Simulation summary

the Nb5Ga4 (11-20) surface in P63/mcm was studied in LDA, where its work function equals 4.40 eV. Ba2MgP2 in Cmc21 was studied in evGW0 from r²SCAN, where its least direct gap by evGW0 equals 2.10 eV. the Er2Al (102) surface in Pnma was studied in r2SCAN, where its work function equals 2.94 eV. Within r2SCAN, Y7Al2Te2 in Imm2 is found to have a volume of 28.7 Å³/atom.